DFT results

[DFT-PBEsol] FrRb3TeSe (space group I212121, no. 24): static k value = 7
[TPSSh] α-GeTe (space group R3m), +3% uniaxial strain along [11-20]: computed band gap E_g = 0.7 eV [measured: unstrained GeTe (R3m): optical gap = 0.8 eV (crystalline, approximate absorption edge, probably Burstein-shifted above the true gap)]
[r2SCAN-L] PbBrI (space group R-3m, no. 166), biaxially strained by -2% in the (0001) plane: computed band gap E_g = 2.3 eV
[DFT-PBEsol] Ag2ZnI4 (space group P-42m): elastic constant C13 = 17.05 GPa, elastic constant C33 = 25.07 GPa, elastic constant C44 = 12.02 GPa, VRH Poisson's ratio = 0.331, longitudinal sound speed in the polycrystalline material = 2.256 km s⁻¹, polycrystalline transverse sound velocity = 1.133 km s⁻¹